Computed values

- tetragonal Hf-Co-Ni compound Hf5Co4Ni in P4/mmm, #123, +3% biaxial strain in the (001) plane: PBEsol density of states within about 0.2 eV of the Fermi level 1.037 states/eV per atom, largest spin moment on one atom 0.000 μB, mean in-plane stress, positive in tension 7.347 GPa
- NbWS3Se in P3m1: r2SCAN density of states within about 0.2 eV of the Fermi level 0.431 states/eV per atom
- orthorhombic Fe-Pt-Ni compound Fe2PtNi in Cmmm, #65: PBEsol density of states within about 0.2 eV of the Fermi level 0.642 states/eV per atom, mean Fermi velocity 4.294 10⁵ m/s, spin polarisation near the Fermi level -49.63 %, largest spin moment on one atom 2.817 μB
- SiGa in I-4m2: r2SCAN density of states within about 0.2 eV of the Fermi level 0.421 states/eV per atom, mean Fermi velocity 11.67 10⁵ m/s
- cubic zinc antimonide Zn3Sb2 in Pn-3m, #224: LDA (remark: doubtful) density of states within about 0.2 eV of the Fermi level 0.298 states/eV per atom
- trigonal TaSbCl in P3m1, #156, at 8 GPa: r2SCAN density of states within about 0.2 eV of the Fermi level 0.407 states/eV per atom, mean Fermi velocity 5.832 10⁵ m/s
- orthorhombic tantalum tungsten molybdenum phosphide TaWMo2P4 in Pmm2, #25, +1.6% biaxial strain in the (001) plane: MS2 density of states within about 0.2 eV of the Fermi level 0.381 states/eV per atom
- tetragonal Ti-Ta-Ru compound TiTaRu2 in P4/mmm, #123: PBE+SOC density of states within about 0.2 eV of the Fermi level 0.768 states/eV per atom, mean Fermi velocity 3.417 10⁵ m/s
- rhombohedral tin silicide Sn3Si5 in R3m, #160: PBEsol (remark: doubtful) density of states within about 0.2 eV of the Fermi level 0.041 states/eV per atom
- hexagonal tantalum arsenide TaAs in P63mc, #186: PW91 density of states within about 0.2 eV of the Fermi level 0.752 states/eV per atom, mean Fermi velocity 2.396 10⁵ m/s
- cubic vanadium oxide VO2 in Fm-3m, #225: PBE density of states within about 0.2 eV of the Fermi level 0.698 states/eV per atom, mean Fermi velocity 1.389 10⁵ m/s, spin polarisation near the Fermi level 100 %, largest spin moment on one atom 1.107 μB
- cinnabar phase of HgTe: r2SCAN+D3(BJ) (remark: doubtful) density of states within about 0.2 eV of the Fermi level 0.480 states/eV per atom
- 3C-Ag, at 6 GPa: LDA density of states within about 0.2 eV of the Fermi level 0.249 states/eV per atom, mean Fermi velocity 14.57 10⁵ m/s
- Ti in P6/mmm, at 2 GPa: optB88-vdW density of states within about 0.2 eV of the Fermi level 0.983 states/eV per atom, mean Fermi velocity 2.306 10⁵ m/s
- monoclinic Ni-Cu-Sn compound Ni3Cu3Sn2 in Pm, #6, +3% biaxial strain in the (001) plane, other dimensions held: PBEsol density of states within about 0.2 eV of the Fermi level 0.575 states/eV per atom
- SnGeBi2S5 in R3m: rev-vdW-DF2 density of states within about 0.2 eV of the Fermi level 0.136 states/eV per atom